r2SCAN gives a slab cut parallel to the (001) plane of TiCo (about 8 Å thick, with Ir for the outermost Co) a work function of 4.7 eV. LDA predicts that an Y substitutional on Sr (site 3 of 3) in delta-strontium metasilicate (1 in 6) (remark: doubtful: the moment doesn't fit the electron count, so bands are partly filled on this k-mesh) has a net spin moment of the cell of 0.777 μB and a largest spin moment on one atom of 0.239 μB.